{"formula": "V3CrRu4", "sg": "Pmmm", "xc": "DFT (r2SCAN)", "spontaneous magnetization [T]": 0.48, "spin polarisation at the Fermi level [%]": 66}
{"formula": "Zn3Mn2Si4O14", "sg": "C2/c", "xc": "r²SCAN+U", "spontaneous magnetization [T]": 0.36}
{"formula": "triclinic C₁₈H₁₈Eu₂N₂O₂₂", "sg": "#2", "xc": "r²SCAN+rVV10", "spontaneous magnetization [T]": 0.23}
{"formula": "monoclinic Ba₃CuTi₂O₈", "sg": "#12", "xc": "DFT (r2SCAN)", "spontaneous magnetization [T]": 0.054}
{"formula": "tetragonal Zr₅Co₄Ru", "sg": "#123", "xc": "DFT (r2SCAN)", "spontaneous magnetization [T]": 0.28, "spin polarisation at the Fermi level [%]": 55}
{"formula": "Cs3K3MnBr8", "sg": "R-3m", "xc": "r²SCAN+U+rVV10", "spontaneous magnetization [T]": 0.095}
{"formula": "GdRhCl6", "sg": "C2", "xc": "r²SCAN+rVV10", "spontaneous magnetization [T]": 0.40}
{"formula": "monoclinic PaTcO₅", "sg": "#15", "xc": "DFT (r2SCAN)", "spontaneous magnetization [T]": 0.24, "spin polarisation at the Fermi level [%]": 100}